First-principles data

InVO4-I, Nb-for-In substitution (site 2 of 2), 1 out of 4; GGA-PBEsol; substitution energy E_sub: -1.96 eV
HfTi2Ru6Fe3C3 (space group C2/m, #12); r²SCAN; average nearest-neighbor distance around Hf (CN = 12): 2.803 angstrom; average nearest-neighbor distance around Ti (CN = 12): 2.778 angstrom
HfTa2N (space group P4/nmm), (100) surface, 8.1 Å film; GGA-PBEsol (remark: doubtful); D(E) averaged from about 0.2 eV below to about 0.2 eV above EF: 0.732 states/eV per atom
Zr2TaTe6 (space group C2/m, #12); rev-vdW-DF2; volume per atom: 28.6 Å³/atom
In5Sn6 (space group C2/m); HISS; D(E) averaged from about 0.4 eV below to about 0.4 eV above EF: 0.408 states/eV per atom
Sn2PtSe4S2 (space group C2/m); vdW-DF-cx (remark: doubtful: it includes the strain energy of another functional's geometry); enthalpy of mixing ΔH_mix from the C2/m end members Sn2PtS6 and Sn2PtSe6: 10.69 meV per atom
Ba2YMoO6 (space group Fm-3m), (110) surface, 8.8 Å film; BEEF-vdW; D(E) averaged from about 0.2 eV below to about 0.2 eV above EF: 0.534 states/eV per atom
MoNi2 (space group I4/mmm), (001) surface, 16.1 Å film; r²SCAN+rVV10; D(E) averaged from about 0.2 eV below to about 0.2 eV above EF: 1.002 states/eV per atom